First-principles data

r2SCAN+D3(BJ) run on 2H-WS2, at 1.5 GPa finished: (V − V0)/V0 = -2.765 %
rVV10 run on Sb4Se3 [R-3m], at 3 GPa finished: (V − V0)/V0 = -6.272 %
PBEsol run on Nb2Ni3Co [R-3m], at 10 GPa finished: (V − V0)/V0 = -3.741 %
r2SCAN+rVV10 run on PbZnSSe [P6_3mc], at 1 GPa finished: (V − V0)/V0 = -2.116 %
r2SCAN run on In2GaAlO6 [P-6m2], at 20 GPa finished: (V − V0)/V0 = -7.902 %
r2SCAN run on RbNa2TaSe4 [I-42m], at 8 GPa finished: (V − V0)/V0 = -21.68 %
r2SCAN run on tetragonal TlInTe2, at 3 GPa finished: (V − V0)/V0 = -9.606 %
r2SCAN run on Mg2HfZr3In6 [I4mm], at 1.5 GPa finished: (V − V0)/V0 = -1.811 %
r2SCAN run on Rh2PdZn3 [P4/mmm], at 8 GPa finished: (V − V0)/V0 = -3.902 %
r2SCAN+D3(BJ) run on Sn4TiS4Se6 [P3m1], at 4 GPa finished: (V − V0)/V0 = -9.091 %
PBEsol run on CuAu-ordered Ga0.5Al0.5N, at 4 GPa finished: (V − V0)/V0 = -1.949 %
PBEsol run on ordered In0.5Ga0.5P [P3m1], at 0.5 GPa finished: (V − V0)/V0 = -0.666 %
HSE06 run on ordered W0.5Mo0.5O3 [R3m], at 2 GPa finished: (V − V0)/V0 = -1.401 %
r2SCAN run on hcp Cd, at 6 GPa (remark: doubtful: the k-mesh, or the interpolation on it, may be too coarse) finished: (V − V0)/V0 = -10.85 %
r2SCAN run on ScTiP2 [R-3m], at 10 GPa finished: (V − V0)/V0 = -6.934 %
r2SCAN run on Sr2TiRuO6 [I4/m], at 20 GPa finished: (V − V0)/V0 = -8.382 %
PBEsol run on Er2BiTe [R-3m], at 1.5 GPa finished: (V − V0)/V0 = -3.131 %
r2SCAN run on Sc2MnAuC [P4/mmm], at 6 GPa (remark: not the ground state) finished: (V − V0)/V0 = -4.505 %
r2SCAN run on Mg2HgZnS4 [P3m1], at 1 GPa finished: (V − V0)/V0 = -1.531 %
r2SCAN run on ordered Ga0.6Al0.4N [I-4m2], at 2 GPa finished: (V − V0)/V0 = -0.960 %
r2SCAN run on In2Ga2AsP3 [R3m], at 1 GPa finished: (V − V0)/V0 = -1.446 %
r2SCAN run on LaOBr [P4/nmm], at 1.5 GPa finished: (V − V0)/V0 = -3.577 %
HSE06 run on ordered In0.2Al0.8P [R3m], at 1.5 GPa finished: (V − V0)/V0 = -1.677 %
r2SCAN run on CaZn3SeTe3 [R3m], at 6 GPa finished: (V − V0)/V0 = -10.16 %
r2SCAN run on ZnSnP2 [P-4m2], at 4 GPa finished: (V − V0)/V0 = -4.726 %
r2SCAN run on Co5Pd [P-3m1], at 10 GPa finished: (V − V0)/V0 = -4.284 %
HSE06 run on AlB2N3 [P-4m2], at 1.5 GPa finished: (V − V0)/V0 = -0.463 %
r2SCAN run on Nb5Mo3 [P4/mmm], at 6 GPa finished: (V − V0)/V0 = -2.672 %
r2SCAN run on SrRh2B2N [I4/mmm], at 10 GPa finished: (V − V0)/V0 = -4.706 %
HSE06 run on Sr3Zn3BiAs2H3 [R3], at 10 GPa finished: (V − V0)/V0 = -14.80 %
r2SCAN run on palmierite-type Ba3V2O8, at 8 GPa finished: (V − V0)/V0 = -8.007 %
rev-vdW-DF2 run on 3R-MoS2 [R3m], at 2 GPa finished: (V − V0)/V0 = -3.956 %